rev-vdW-DF2 gives Sn8C7Ge (P3m1) (+1.6% equibiaxial strain in (0001)) a lattice constant a of 3.692 Å, a c lattice constant of 24.35 Å, a crystallographic density Dx of 6.394 g/cm^3, a mean nearest-neighbor separation of 2.229 Å, a d_min(C–first shell) of 2.197 Å and a longest C bond length in the first coordination shell of 2.244 Å.